Computed values

Within ωB97M-V//ωB97X-D3(BJ), the gas-phase dissociation AsH2(OiPr) → AsH(OiPr) + H (remark: not checked against measurements) is found to have a BDE(0 K) of 2.90 eV.

Within ωB97M-V//ωB97X-D3(BJ), the gas-phase dissociation SnH2Ph → SnH2 + Ph (remark: not checked against measurements) is found to have a BDE(0 K) of 2.16 eV.

the gas-phase dissociation MoCl5(NHMe2) → MoCl5 + HNMe2 was studied in B2GP-PLYP-D3(BJ)//ωB97X-D3(BJ) (remark: not checked against measurements), where its BDE(0 K) equals 1.27 eV.

Within r2SCAN-D4//ωB97X-D3(BJ), the unimolecular gas-phase decomposition of C2H3F to CHF + CH2 (parent molecule: fluoroethylene) (remark: not checked against measurements) is found to have a BDE(0 K) of 6.77 eV.

the gas-phase dissociation TiCl4(NCMe) → TiCl3(NCMe) + Cl (NCMe: acetonitrile) was studied in r2SCAN-D4//ωB97X-D3(BJ) (remark: not checked against measurements), where its BDE(0 K) equals 3.46 eV.

the gas-phase dissociation dmae → CH2NMe2 + HCHO (parent molecule: 2-dimethylaminoethoxyl radical) was studied in CCSD(T)//ωB97X-D3(BJ) (remark: not checked against measurements), where its BDE(0 K) equals 0.13 eV.

gas-phase AsO2Br fragmenting into AsOBr and atomic oxygen was studied in CCSD(T)//ωB97X-D3(BJ) (remark: not checked against measurements), where its BDE(0 K) equals 2.95 eV.

the gas-phase dissociation AgCp → Ag + Cp was studied in B2GP-PLYP-D3(BJ)//ωB97X-D3(BJ) (remark: not checked against measurements), where its BDE(0 K) equals 1.62 eV.

the unimolecular gas-phase decomposition of Co(SiH3)(CO)2 to Co(SiH3)(CO) + CO was studied in ωB97M-V//ωB97X-D3(BJ) (remark: not checked against measurements; a ground state's spin is unsure), where its BDE(0 K) equals 0.77 eV.

the gas-phase dissociation Cu(acac)(CO) → Cu(CO) + acac (acac: acetylacetonato) was studied in r2SCAN-D4//ωB97X-D3(BJ) (remark: not checked against measurements), where its BDE(0 K) equals 4.60 eV.

the gas-phase dissociation GeH2Me → GeHMe + H was studied in CCSD(T)//ωB97X-D3(BJ) (remark: not checked against measurements), where its BDE(0 K) equals 2.38 eV.

Within PBE0-D3(BJ)//ωB97X-D3(BJ), the loss of one Mo atom from Mo(N2) to give N2 in the gas phase (remark: not checked against measurements) is found to have a BDE(0 K) of 0.02 eV.